First-principles data

Bi2Ga2InP in I-4m2, #119
functional: PBE
volume: 31.4 Å³/atom

yavapaiite (FeKO8S2)
functional: PBE+U
magnetization M: 0.00 Bohr magnetons per atom

As3Ga4P in I-42m, #121, -1.5% biaxial strain parallel to (001)
functional: TASK
effective mass of electrons: 0.09 m_0
experimental value: GaP0.25As0.75 (alloy, F-43m): electron mass 0.15 m_e (5.7e+18 carriers per cm³, 300 K, n-type, reflectivity and Faraday rotation)

La4Mn3FeSi4 in Pmm2, +3% biaxial strain in the (001) plane
functional: PBEsol
longest La–neighbour distance in the first coordination sphere: 3.278 angstrom
out-of-plane strain ε_⊥ for the (001) orientation: -4.717 %

RbKCa2F6 in Fm-3m, +1% uniaxial strain along [001]
functional: PBE
total energy per atom referenced to zero strain: 0.699 meV per atom
uniaxial stress σ (positive in tension): 0.927 GPa

MoCoNiSi3 in R3m, -0.8% biaxial strain in the (0001) plane
functional: PBEsol
density of states N(E) averaged over approximately E_F ± 0.2 eV: 0.593 states/eV per atom
total energy per atom referenced to zero strain: 1.402 meV per atom
average of the two in-plane principal stresses (tension taken as positive): -2.427 GPa

TaCo2 in Fd-3m
functional: LDA
DOS at E_F: 1.736 states/eV per atom
maximum local spin moment: 0.026 μB

Sb7Br3 in C2/m, at 3 GPa
functional: PBEsol
lattice parameter a: 14.93 angstrom
cell parameter along the b axis: 5.638 angstrom
unit cell dimension c: 6.853 angstrom
density ρ: 6.754 g cm⁻³
mean nearest-neighbour distance: 2.823 angstrom
⟨d⟩ from the Sb site to its 8 NNs: 3.168 angstrom